crystal & symmetry & case & method & remark & result \\
\hline
(110) monoclinic ScCr2Te4 surface & C2/m & 11.3 Å film & r²SCAN & - & mean NN distance 2.738 Å; film thickness t from the outermost nuclear positions 10.45 Å; minimum interatomic distance 2.652 Å \\
hexagonal PtS2 & P63mc & two-dimensional structure, 4 layers & r2SCAN+D3(BJ) & - & mean NN distance 2.385 Å; thickness t measured between outermost atomic centres 18.50 Å; mean layer spacing 5.340 Å \\
(010) monoclinic Pb3S2Te surface & C2/c & 6.5 Å film & r²SCAN & - & mean NN distance 2.927 Å; film thickness t from the outermost nuclear positions 4.710 Å; minimum interatomic distance 2.847 Å \\
MoRu3Si2 & - & (110) film, about 8 Å thick (on the ordered crystal's own axes), with Ni for the outermost Ru & GGA-PBEsol & - & mean NN distance 2.372 Å; thickness t measured between outermost atomic centres 6.250 Å; nearest-neighbor distance between a substituted site and the rest of the film 2.215 Å \\
MgRuO4 & - & (001) surface slab, about 8 Å thick ({101} on the underlying tetragonal axes), with S for the outermost O & GGA-PBEsol & - & mean NN distance 1.904 Å; thickness t measured between outermost atomic centres 7.963 Å; nearest-neighbor distance between a substituted site and the rest of the film 2.175 Å \\
(11-20) hexagonal NiCo2Ge2 surface & P-6m2 & 3.9 Å film & r²SCAN & not the ground state & mean NN distance 2.417 Å; film thickness t from the outermost nuclear positions 2.351 Å; minimum interatomic distance 2.396 Å \\
(001) tetragonal Ag8Al surface & I4/mmm & 6.1 Å film & r²SCAN & - & mean NN distance 2.821 Å; film thickness t from the outermost nuclear positions 4.087 Å; minimum interatomic distance 2.789 Å \\
(11-20) rhombohedral CoAg2Cu surface & R3m & 8.1 Å film & r²SCAN & - & mean NN distance 2.507 Å; film thickness t from the outermost nuclear positions 7.186 Å; minimum interatomic distance 2.259 Å \\
(110) tetragonal BeHgS2 surface & I-42d & 7.7 Å film & HSE & - & mean NN distance 2.158 Å; film thickness t from the outermost nuclear positions 6.537 Å; minimum interatomic distance 2.014 Å \\
(110) D03 Fe3Ge surface & - & 6.0 Å film & r²SCAN & - & mean NN distance 2.460 Å; film thickness t from the outermost nuclear positions 4.301 Å; minimum interatomic distance 2.397 Å \\
(101) tetragonal Rh3BSn surface & P4/mbm & 10.2 Å film & r²SCAN & - & mean NN distance 2.141 Å; film thickness t from the outermost nuclear positions 9.643 Å; minimum interatomic distance 1.906 Å \\
(0001) rhombohedral Au8AgZn6 surface & R-3 & 10.6 Å film & r²SCAN & - & mean NN distance 2.614 Å; film thickness t from the outermost nuclear positions 8.483 Å; minimum interatomic distance 2.581 Å \\
(001) monoclinic Au2Ga5 surface & C2/c & 4.9 Å film & GGA-PBEsol & - & mean NN distance 2.602 Å; film thickness t from the outermost nuclear positions 3.088 Å; minimum interatomic distance 2.575 Å \\
(11-20) rhombohedral NaF3 surface & R-3m & 7.4 Å film & HSE & - & mean NN distance 1.822 Å; film thickness t from the outermost nuclear positions 5.540 Å; minimum interatomic distance 1.671 Å \\
(010) monoclinic ordered Sc0.25In0.5Ga0.25N surface & C2/m & 4.8 Å film & r²SCAN & - & mean NN distance 2.138 Å; film thickness t from the outermost nuclear positions 3.299 Å; minimum interatomic distance 2.045 Å \\
HfNiGe & Pnma & (010) surface, 5.7 Å film & r²SCAN & - & mean NN distance 2.470 Å; film thickness t from the outermost nuclear positions 4.284 Å; minimum interatomic distance 2.306 Å \\